DFT results

- single neon atom on a pristine suspended single-layer 1H-MoTe₂ membrane: RPBE-D3(0) on r2SCAN+rVV10 geometries (remark: r2SCAN+rVV10 missed its lab check on the few such cases measured; partly strain, at r2SCAN+rVV10's lattice constant) permeation TS energy (gas-phase reference) 5.77 eV, permeation barrier height E(TS) − E(physisorbed) 5.82 eV, overall translocation barrier relative to the in-pore binding site 0.36 eV
- one He atom on free-standing graphene with a divacancy whose 4 rim atoms each carry one H: rev-vdW-DF2 on r2SCAN+rVV10 geometries (remark: r2SCAN+rVV10 missed its lab check on the few such cases measured; partly strain, at r2SCAN+rVV10's lattice constant) permeation TS energy (gas-phase reference) 1.88 eV, permeation barrier height E(TS) − E(physisorbed) 1.91 eV
- one N₂ molecule on suspended single-layer 1H-MoS₂ containing an S divacancy made of one vacancy per face, as close together as possible: r2SCAN+rVV10 (remark: r2SCAN+rVV10 missed its lab check on the few such cases measured; one such state, which may not be the lowest) energy of the chemisorbed state relative to the free gas molecule -2.41 eV
- one Ne atom on free-standing monolayer 1H-MoS2 with a vacancy of one Mo and three of its S neighbours (cut from the upper face): HSE06-D3(BJ) on r2SCAN+rVV10 geometries (remark: r2SCAN+rVV10 missed its lab check on the few such cases measured; the defect has reconstructed, with an atom moved to another site; partly strain, at r2SCAN+rVV10's lattice constant) permeation TS energy (gas-phase reference) 2.48 eV, permeation barrier measured from the upper-side physisorbed state 2.55 eV
- one HF molecule on free-standing monolayer h-BN with a four-atom hole (one N and its three neighbours) whose 6 rim atoms each carry one H: r2SCAN+rVV10 (remark: r2SCAN+rVV10 missed its lab check on the few such cases measured) permeation TS energy (gas-phase reference) 0.034 eV, ΔE_ads in the physisorption well (negative when bound) -0.400 eV, permeation barrier height E(TS) − E(physisorbed) 0.44 eV